First-principles data

| compound | space group | theory | E_form [eV/atom] |
|---|---|---|---|
| LuScN2 | R3m | PET-MAD-S 1.6 (machine-learned potential) | -2.17 |